Computed values

| crystal | case | method | result |
|---|---|---|---|
| intermediate in the aqueous cleavage of the Ge-Ge bond of GeH2F-GeH3 (a cluster model of germanium) by F⁻ | 3 further explicit waters, etchant at 1 mol/L, direct path with no adduct; at this point: with the bond broken and a new group on the center | ωB97M-V/SMD//B3LYP-D4 | IAO partial charge of the central Ge 1.26 e; partial charge on the leaving germanium from intrinsic atomic orbital analysis -0.39 e; bond order (Wiberg) of the new Ge–O linkage 0.34 |
| the second transition state in the aqueous cleavage of the Ge-Ge bond of GeH(OH)2-GeH3 (a cluster model of germanium) by water | 3 further explicit waters, in pure water, direct path with no adduct; at this point: 2 H transfers | ωB97M-V/SMD//B3LYP-D4 | IAO partial charge of the central Ge 1.49 e; partial charge on the leaving germanium from intrinsic atomic orbital analysis -0.12 e |
| second intermediate in the aqueous oxidation of the Ge-Ge bond of GeF3-GeH3 (a cluster model of germanium) by peracetic acid | 3 further explicit waters, etchant at 1 mol/L, multistep oxidation; at this point: with the bond broken and nothing in its place | ωB97M-V/SMD//B3LYP-D4 | IAO partial charge of the central Ge 1.01 e; partial charge on the leaving germanium from intrinsic atomic orbital analysis 0.83 e |
| intermediate in the aqueous cleavage of the Ge-Si bond of GeH2(SiH3)-SiH3 (a cluster model of SiGe) by water (helped by F⁻) | 3 further explicit waters, etchant at 1 mol/L, direct path with no adduct; at this point: with the bond broken and a new group on the center | ωB97M-V/SMD//B3LYP-D4 | IAO partial charge of the central Ge 0.65 e; partial charge on the leaving silicon from intrinsic atomic orbital analysis -0.27 e; bond order (Wiberg) of the new Ge–O linkage 0.73 |
| the second intermediate in the aqueous cleavage of the Ge-Ge bond of GeHF2-GeH3 (a cluster model of germanium) by HF | 3 further explicit waters, etchant at 1 mol/L, associative path; at this point: with the bond broken and a new group on the center | ωB97M-V/SMD//B3LYP-D4 | IAO partial charge of the central Ge 1.71 e; partial charge on the leaving germanium from intrinsic atomic orbital analysis -0.32 e |
| the second intermediate in the aqueous cleavage of the Ge-Ge bond of GeH(OH)2-GeH3 (a cluster model of germanium) by F⁻ | 3 further explicit waters, etchant at 1 mol/L, associative path; at this point: with the bond broken and a new group on the center | ωB97M-V/SMD//B3LYP-D4 | IAO partial charge of the central Ge 1.54 e; partial charge on the leaving germanium from intrinsic atomic orbital analysis -0.37 e; bond order (Wiberg) of the new Ge–F linkage 0.58 |
| second intermediate in the aqueous oxidation of the Ge-Si bond of GeH(OH)2-SiH3 (a cluster model of SiGe) by H2O2 | 3 further explicit waters, etchant at 1 mol/L, multistep oxidation; at this point: with the bond broken and nothing in its place | ωB97M-V/SMD//B3LYP-D4 | IAO partial charge of the central Ge 0.47 e; partial charge on the leaving silicon from intrinsic atomic orbital analysis 1.02 e |
| second transition state in the aqueous cleavage of the Ge-Ge bond of Ge(SiH3)2(OH)-GeH3 (a cluster model of SiGe) by F⁻ | 3 further explicit waters, etchant at 1 mol/L, direct path with no adduct; at this point: H transfer | ωB97M-V/SMD//B3LYP-D4 | IAO partial charge of the central Ge 0.87 e; partial charge on the leaving germanium from intrinsic atomic orbital analysis -0.08 e |
| second transition state in the aqueous cleavage of the Ge-Ge bond of GeH(GeH3)(OH)-GeH3 (a cluster model of germanium) by HF2⁻ | 3 further explicit waters, etchant at 1 mol/L, direct path with no adduct; at this point: 2 H transfers | ωB97M-V/SMD//B3LYP-D4 | IAO partial charge of the central Ge 1.08 e; partial charge on the leaving germanium from intrinsic atomic orbital analysis -0.14 e |
| intermediate in the aqueous cleavage of the Ge-Ge bond of Ge(GeH3)2(OH)-GeH3 (a cluster model of germanium) by water | 3 further explicit waters, in pure water, direct path with no adduct; at this point: with the bond broken and a new group on the center | ωB97M-V/SMD//B3LYP-D4 | IAO partial charge of the central Ge 0.86 e; partial charge on the leaving germanium from intrinsic atomic orbital analysis -0.30 e |
| third transition state (TS3) in the mechanism by which HF breaks the Ge–Sn bond of GeH2(OH)-SnH3 (a cluster representing GeSn) in water | 3 further explicit waters, etchant at 1 mol/L, associative path; at this point: H transfer | ωB97M-V/SMD//B3LYP-D4 | IAO partial charge of the central Ge 1.24 e; partial charge on the leaving tin from intrinsic atomic orbital analysis 0.12 e |
| second intermediate species formed when an aqueous HF2⁻ ion breaks the germanium–tin bond of the GeSn model compound GeH2(OH)-SnH3 | 3 further explicit waters, etchant at 1 mol/L, direct path with no adduct; at this point: with the bond broken and a new group on the center | ωB97M-V/SMD//B3LYP-D4 | IAO partial charge of the central Ge 1.24 e; partial charge on the leaving tin from intrinsic atomic orbital analysis -0.20 e |
| third transition state in the aqueous cleavage of the Ge-Si bond of Ge(OSiH3)2(SiH3)-SiH3 (a cluster model of SiGe under its native oxide) by OH⁻ | 3 further explicit waters, etchant at 1 mol/L, associative path; at this point: H transfer | ωB97M-V/SMD//B3LYP-D4 | IAO partial charge of the central Ge 1.29 e; partial charge on the leaving silicon from intrinsic atomic orbital analysis -0.05 e |
| the second intermediate in the aqueous cleavage of the Ge-Sn bond of Ge(OH)3-SnH3 (a cluster model of GeSn) by HF | 3 further explicit waters, etchant at 1 mol/L, associative path; at this point: with the bond broken and a new group on the center | ωB97M-V/SMD//B3LYP-D4 | IAO partial charge of the central Ge 1.87 e; partial charge on the leaving tin from intrinsic atomic orbital analysis -0.13 e; bond order (Wiberg) of the new Ge–F linkage 0.64 |
| intermediate in the aqueous oxidation of the Ge-Si bond of GeF3-SiH3 (a cluster model of SiGe) by HO2⁻ | 3 further explicit waters, etchant at 1 mol/L, multistep oxidation; at this point: with the bond broken and nothing in its place | ωB97M-V/SMD//B3LYP-D4 | IAO partial charge of the central Ge 0.99 e; partial charge on the leaving silicon from intrinsic atomic orbital analysis 1.02 e |
| the third intermediate in the aqueous oxidation of the Ge-Ge bond of GeF3-GeH3 (a cluster model of germanium) by peracetic acid | 3 further explicit waters, etchant at 1 mol/L, multistep oxidation; at this point: with the bond broken and nothing in its place | ωB97M-V/SMD//B3LYP-D4 | IAO partial charge of the central Ge 1.01 e; partial charge on the leaving germanium from intrinsic atomic orbital analysis 0.79 e |
| third transition state in the aqueous cleavage of the Ge-Ge bond of GeH2(OH)-GeH3 (a cluster model of germanium) by HF | 3 further explicit waters, etchant at 1 mol/L, associative path; at this point: 2 H transfers | ωB97M-V/SMD//B3LYP-D4 | IAO partial charge of the central Ge 1.27 e; partial charge on the leaving germanium from intrinsic atomic orbital analysis -0.36 e |
| intermediate in the aqueous oxidation of the Ge-Ge bond of GeH(SiH3)2-GeH3 (a cluster model of SiGe) by HO2⁻ | 3 further explicit waters, etchant at 1 mol/L, multistep oxidation; at this point: with the bond broken and nothing in its place | ωB97M-V/SMD//B3LYP-D4 | IAO partial charge of the central Ge -0.53 e; partial charge on the leaving germanium from intrinsic atomic orbital analysis 0.81 e |
| second intermediate species formed when an aqueous HF2⁻ ion breaks the germanium–silicon bond of the SiGe model compound Ge(SiH3)(OH)2-SiH3 | 1 further explicit water, etchant at 1 mol/L, associative path; at this point: with the bond broken and a new group on the center | ωB97M-V/SMD//B3LYP-D4 | IAO partial charge of the central Ge 1.36 e; partial charge on the leaving silicon from intrinsic atomic orbital analysis -0.23 e; bond order (Wiberg) of the new Ge–F linkage 0.58 |
| intermediate in the aqueous cleavage of the Ge-Ge bond of GeH(GeH3)(SiH3)-GeH3 (a cluster model of SiGe) by water | 3 further explicit waters, in pure water, direct path with no adduct; at this point: with the bond broken and a new group on the center | ωB97M-V/SMD//B3LYP-D4 | IAO partial charge of the central Ge 0.46 e; partial charge on the leaving germanium from intrinsic atomic orbital analysis -0.37 e |
| second intermediate in the aqueous oxidation of the Ge-Si bond of Ge(OSiH3)3-SiH3 (a cluster model of SiGe under its native oxide) by peracetic acid | 3 further explicit waters, etchant at 1 mol/L, multistep oxidation; at this point: with the bond broken and nothing in its place | ωB97M-V/SMD//B3LYP-D4 | IAO partial charge of the central Ge 0.87 e; partial charge on the leaving silicon from intrinsic atomic orbital analysis 1.03 e |
| second intermediate in the aqueous oxidation of the Ge-Si bond of Ge(SiH3)(OH)2-SiH3 (a cluster model of SiGe) by H2O2 with F⁻ | 3 further explicit waters, etchant at 1 mol/L, its parts already together, multistep oxidation; at this point: with the bond broken and nothing in its place | ωB97M-V/SMD//B3LYP-D4 | IAO partial charge of the central Ge 0.41 e; partial charge on the leaving silicon from intrinsic atomic orbital analysis 1.07 e |
| fourth transition state in the aqueous oxidation of the Ge-Si bond of GeH(OH)2-SiH3 (a cluster model of SiGe) by H2O2 | 3 further explicit waters, etchant at 1 mol/L, multistep oxidation; at this point: Si-O breaks and 3 H transfers | ωB97M-V/SMD//B3LYP-D4 | IAO partial charge of the central Ge 0.51 e; partial charge on the leaving silicon from intrinsic atomic orbital analysis 1.00 e |
| second intermediate in the aqueous cleavage of the Ge-Ge bond of Ge(SiH3)2(OH)-GeH3 (a cluster model of SiGe) by OH⁻ | 3 further explicit waters, etchant at 1 mol/L, associative path; at this point: with the bond broken and a new group on the center | ωB97M-V/SMD//B3LYP-D4 | IAO partial charge of the central Ge 0.81 e; partial charge on the leaving germanium from intrinsic atomic orbital analysis -0.38 e |